| crystal | space group | method | remark | energy per atom referenced to the P41212 structure [meV/atom] |
|---|---|---|---|---|
| GeSe2 | Pa-3 | optB88-vdW | doubtful: it includes the strain energy of another functional's geometry | 44.91 |
| β-quartz SiO2 | - | LDA | - | 2.25 |